Calculated properties

crystal, symmetry, method, ρ [g/cm3], cohesive energy of the solid [eV/atom], DOS(E_F) [per eV per atom], lab value
BaPb3, Pm-3m, r2SCAN meta-GGA, 9.45, 3.09, 0.22, "BaPb3 (Mg3In type, R-3m): density = 9.62 g/cm³ (single crystal, X-ray density, single-crystal X-ray diffraction)"